First-principles data

Compound; System; Functional; Remark; Formation energy [eV]
L12 Ni3Cr; Cr_Ni×, 32-atom cell, Cr-rich; r²SCAN; doubtful; 0.3